LaPt2 [P6/mmm] by r2SCAN → ratio of absorption cross-section to particle volume for a small sphere suspended in water at wavelengths of 400 to 700 nm 8.3 μm²/μm³, ratio of absorption cross-section to particle volume for a small sphere suspended in water at wavelengths of 700 to 1350 nm 3.8 μm²/μm³
tetragonal Ge3Nb4W [#140] by r2SCAN → ratio of absorption cross-section to particle volume for a small sphere suspended in water at wavelengths of 400 to 700 nm 11 μm²/μm³, ratio of absorption cross-section to particle volume for a small sphere suspended in water at wavelengths of 700 to 1350 nm 4.0 μm²/μm³
rhombohedral Au4In3Y [#166] by r2SCAN → ratio of absorption cross-section to particle volume for a small sphere suspended in water at wavelengths of 400 to 700 nm 12 μm²/μm³, ratio of absorption cross-section to particle volume for a small sphere suspended in water at wavelengths of 700 to 1350 nm 3.2 μm²/μm³
tetragonal AlCa2Y [#99] by r2SCAN → ratio of absorption cross-section to particle volume for a small sphere suspended in water at wavelengths of 400 to 700 nm 35 μm²/μm³, ratio of absorption cross-section to particle volume for a small sphere suspended in water at wavelengths of 700 to 1350 nm 6.0 μm²/μm³
Zr2PtAuAl2 [P-6m2] by r2SCAN → ratio of absorption cross-section to particle volume for a small sphere suspended in water at wavelengths of 400 to 700 nm 15 μm²/μm³, ratio of absorption cross-section to particle volume for a small sphere suspended in water at wavelengths of 700 to 1350 nm 5.7 μm²/μm³
tetragonal CoNi2Pt [#139] by r2SCAN → ratio of absorption cross-section to particle volume for a small sphere suspended in water at wavelengths of 400 to 700 nm 11 μm²/μm³, ratio of absorption cross-section to particle volume for a small sphere suspended in water at wavelengths of 700 to 1350 nm 3.7 μm²/μm³
monoclinic Te2Y [#12] by r2SCAN+rVV10 → ratio of absorption cross-section to particle volume for a small sphere suspended in water at wavelengths of 400 to 700 nm 7.3 μm²/μm³, ratio of absorption cross-section to particle volume for a small sphere suspended in water at wavelengths of 700 to 1350 nm 2.7 μm²/μm³
tetragonal AlGa4Pd [#140] by r2SCAN → ratio of absorption cross-section to particle volume for a small sphere suspended in water at wavelengths of 400 to 700 nm 7.0 μm²/μm³, ratio of absorption cross-section to particle volume for a small sphere suspended in water at wavelengths of 700 to 1350 nm 2.3 μm²/μm³
Pd2ZrTe3 [P21/m] by r2SCAN+rVV10 → ratio of absorption cross-section to particle volume for a small sphere suspended in water at wavelengths of 400 to 700 nm 11 μm²/μm³, ratio of absorption cross-section to particle volume for a small sphere suspended in water at wavelengths of 700 to 1350 nm 11 μm²/μm³
rhombohedral GaRu2Sc4Sn [#166] by r2SCAN → ratio of absorption cross-section to particle volume for a small sphere suspended in water at wavelengths of 400 to 700 nm 13 μm²/μm³, ratio of absorption cross-section to particle volume for a small sphere suspended in water at wavelengths of 700 to 1350 nm 7.4 μm²/μm³
orthorhombic CuNb5 [#65] by r2SCAN → ratio of absorption cross-section to particle volume for a small sphere suspended in water at wavelengths of 400 to 700 nm 12 μm²/μm³, ratio of absorption cross-section to particle volume for a small sphere suspended in water at wavelengths of 700 to 1350 nm 3.1 μm²/μm³
Ba2DyReO6 [Fm-3m] by r2SCAN → ratio of absorption cross-section to particle volume for a small sphere suspended in water at wavelengths of 400 to 700 nm 0.27 μm²/μm³, ratio of absorption cross-section to particle volume for a small sphere suspended in water at wavelengths of 700 to 1350 nm 9.7 μm²/μm³
tetragonal Hf2Pt9Sb [#123] by r2SCAN → ratio of absorption cross-section to particle volume for a small sphere suspended in water at wavelengths of 400 to 700 nm 7.5 μm²/μm³, ratio of absorption cross-section to particle volume for a small sphere suspended in water at wavelengths of 700 to 1350 nm 2.6 μm²/μm³
tetragonal InMgPdTi [#99] by r2SCAN → ratio of absorption cross-section to particle volume for a small sphere suspended in water at wavelengths of 400 to 700 nm 11 μm²/μm³, ratio of absorption cross-section to particle volume for a small sphere suspended in water at wavelengths of 700 to 1350 nm 5.2 μm²/μm³
tetragonal AlPt3Sr2Zn4 [#115] by r2SCAN → ratio of absorption cross-section to particle volume for a small sphere suspended in water at wavelengths of 400 to 700 nm 22 μm²/μm³, ratio of absorption cross-section to particle volume for a small sphere suspended in water at wavelengths of 700 to 1350 nm 5.4 μm²/μm³
monoclinic GeLa4S2Se [#10] by r2SCAN+rVV10 → ratio of absorption cross-section to particle volume for a small sphere suspended in water at wavelengths of 400 to 700 nm 19 μm²/μm³, ratio of absorption cross-section to particle volume for a small sphere suspended in water at wavelengths of 700 to 1350 nm 16 μm²/μm³